DFT results

We ran GLLB-SC on trigonal Ba1 Bi1 Mg2 Sb1 (P3m1) and found that its hole effective mass (harmonic mean over directions) is 0.231 m0.
We ran PBEsol on orthorhombic La2 Pt3 Si1 (Pmm2) and found that its electrical resistivity at 300 K is 55.9 uOhm cm.